{"formula": "Ag₂GaScS₄", "sg": "I4̄, no. 82", "case": "in the Ag₂GaAlS₄ lattice", "xc": "PBEsol0", "calculated smallest direct gap [eV]": 3.754}
{"formula": "TiZn2Si", "sg": "P4/mmm", "xc": "SOGGA", "lowest optical phonon at the zone centre (negative if imaginary) [cm⁻¹]": 161.4}
{"formula": "CsRbThSrS₄", "sg": "P2/m, no. 10", "xc": "r2SCAN", "formation energy [eV per atom]": -2.11}
{"formula": "BeHg₂Se₃", "sg": "Cmc2₁, no. 36", "xc": "HSE06", "highest zone-centre vibration of the computed cell [cm⁻¹]": 481.2}
{"formula": "K₂S", "sg": "Fm3̄m, no. 225", "case": "uniaxial strain ε = +2% along [111]", "xc": "HSE06@PBE", "calculated smallest direct gap [eV]": 3.517}
{"formula": "ZrSc₂Pt₃Pd₃In₃", "sg": "Imm2, no. 44", "case": "(100) in-plane biaxial strain of -2%", "xc": "PET-MAD-S 1.6 (machine-learned potential)", "remark": "without LO-TO splitting", "highest zone-center phonon [cm⁻¹]": 234}
{"formula": "In4AsSb3", "sg": "Amm2", "xc": "r2SCAN", "lattice constant a [Å]": 4.560, "lattice constant b [Å]": 9.125, "lattice constant c [Å]": 12.89, "density [g/cm³]": 5.571, "mean distance to the nearest neighbour [Å]": 2.748}
{"formula": "LaNi₄In", "sg": "F4̄3m, no. 216", "xc": "MACE-MPA-0 (machine-learned potential)", "bulk modulus [GPa]": 120}